DFT results

[optB88-vdW//rev-vdW-DF2] reaction Ru(CH2CHCH2)2(cod)* → Ru(CH2CHCH2)(CH2CHCH)(cod)* + H* on Ru(0001) precovered with 1.9 CH2CHCH2 per nm², 1.59 nm² cell, cod: 1,5-cyclooctadiene (remark: the same calculation in rev-vdW-DF2 missed its lab check on clean surfaces' barriers; any barrier to entering the layer is left out): energy of the activated complex relative to the reactant in the gas phase = -1.10 eV
[r²SCAN+rVV10//rev-vdW-DF2] surface reaction Mo(C6H6)2* → Mo(cyclo[CCHCHCHCHCH])(C6H6)* + H* on Mo(110) with a preadsorbed CO coverage of 9.1 per nm², A = 1.75 nm² (remark: the same calculation in rev-vdW-DF2 missed its lab check on clean surfaces' barriers; the barrier may be too low, as DFT didn't follow the whole path; any barrier to entering the layer is left out; DFT didn't follow the whole path): energy of the activated complex relative to the reactant in the gas phase = -1.67 eV